DFT results

Within rev-vdW-DF2, SnS2 (R-3m) (+1.5% biaxial strain in the (10-10) plane) is found to have an energy relative to the unstrained cell of 2.205 meV/atom and a mean in-plane stress, positive in tension of 1.085 GPa.
Within GGA-PBEsol, Y5Te7 (#12) is found to have a density of states within about 0.4 eV of the Fermi level of 0.287 states/eV per atom.
Y2O2Te (#139) was studied in GGA-PBEsol, where its density equals 6.022 g/cm³, its mean distance to the nearest neighbour equals 2.458 Å, its lattice constant a equals 3.888 Å, its lattice constant c equals 12.31 Å and its mean distance from the Y site to its 4 nearest neighbours equals 2.223 Å.
gamma′-Co3Ti (biaxial ε_∥ = +3%, (110) plane) was studied in GGA-PBEsol (remark: doubtful), where its density of states within about 0.2 eV of the Fermi level equals 1.195 states/eV per atom.
Within PBEsol+D3(BJ), Sb3GaN4 (#156) (remark: doubtful: it includes the strain energy of another functional's geometry) is found to have a formation energy of 0.4 eV per atom.
Li2Pb2STeF2 (#99) was studied in DFT-LDA, where its volume equals 19 Å³ per atom.
VTiGe (#139) was studied in GGA-PBEsol, where its formation energy equals -0.6 eV per atom.
ZrCaN2 (#166) was studied in HSE, where its volume equals 13 Å³ per atom.
PbAlBa6Sb (#174) was studied in PET-OMat-S (machine-learned potential), where its elastic constant C44 equals 13.49 GPa, its Poisson's ratio (Hill average) equals 0.280, its longitudinal speed of sound in a polycrystal equals 2.671 km/s, its transverse speed of sound in a polycrystal equals 1.477 km/s and its elastic Debye temperature equals 137.8 K.
GaMn2Nb (#225) (collinear AFM, moments changing sign from one (001) plane to the next) was studied in AM05 (remark: doubtful: it includes the strain energy of another functional's geometry), where its energy relative to the ferromagnetic start equals 97.70 meV per Mn atom.
Within TASK, PbTiGeO5 (C2/c) is found to have an onset of strong absorption (10 per μm) of 3.631 eV, a reflectance at 589 nm of 14.50 %, a refractive index at 589 nm of 2.230, an extinction coefficient at 589 nm of 0.000, a refractive index at 193 nm of 2.196 and an extinction coefficient at 193 nm of 0.828.
Within SOGGA, Ca3Mg3In2Ga (P-62m) is found to have a volume of 26 Å³ per atom.
Mg4TeSeS10 (#2) was studied in N12-SX, where its theoretical band gap equals 0.0 eV.
Within GFN1-xTB (tight binding), MoSnTi2S8 (#25) (keeping the Ti2VMoS8 lattice) (remark: doubtful: it relaxed to a cell whose proportions differ from the given one's by over 8%) is found to have a density of states within about 0.4 eV of the Fermi level of 0.849 states/eV per atom.
Within GGA-PBEsol, InScAu2S4 (#17) (remark: doubtful: it relaxed to a cell whose proportions differ from the given one's by over 8%) is found to have a formation energy of -0.6 eV per atom.
Within r²SCAN, RuNiIr6 (#65) (biaxial ε_∥ = +2.4%, (001) plane) is found to have an energy relative to the unstrained cell of 33.74 meV/atom and a mean in-plane stress, positive in tension of 15.77 GPa.